{"compound": "hydrogen-terminated silicon (110) with one Si-H bond per top-layer atom", "system": "etch step (*Si)(*SiH)2SiH + HF(g) + H2O(g) → (*SiH)2SiHF + *SiH + H2O(g) (HF breaking the Si-Si back bond, with H2O as the proton's relay), computational cell spanning 1.25 nm² in the surface plane", "method": "HSE06-D3(BJ)//r²SCAN+rVV10", "remark": "its k-points omit Γ, so the gap may be too wide", "theoretical band gap of the thin slab before the reaction step, including surface states [eV]": 2.51, "slab HOMO energy vs. vacuum before the reaction step [eV]": -5.54, "energy of the lowest unoccupied state of the initial slab, referenced to vacuum [eV]": -3.03, "theoretical E_g (thin slab with surface states, after the step, any gaseous product desorbed) [eV]": 2.54, "highest occupied energy level of the slab relative to vacuum after the reaction step and removal of any gaseous product [eV]": -5.68, "lowest unoccupied eigenvalue of the reacted slab, referenced to the vacuum level, with no gas-phase products present [eV]": -3.14}